- bixbyite In2O3 in Ia-3, cubic, pair made of a substitutional nitrogen impurity at the oxygen site and a hydrogen interstitial, charge 0, atom: In with 5 O at 2.14 to 2.28 Å and 1 N at 2.20 Å, 2.2 Å from the defect: DFT (r2SCAN) ground-state q_Bader(In) 1.88 e, defect-induced change in the Bader charge on indium -0.05 e